First-principles data

When Nb2Cr3Mo (R-3m) is calculated with rSCAN (remark: doubtful: it includes the strain energy of another functional's geometry), the mixing energy relative to NbCr$_2$ and NbMo$_2$ in the Fd-3m structure is 26.58 meV/atom.